Computed values

MgAl3 (space group Pm-3m) / r²SCAN / magnetic moment: 0.0 μB/atom
LuYTe6 (space group Amm2) / r2SCAN+rVV10, from the optical spectrum / plasma energy of the free electrons: 6.01 eV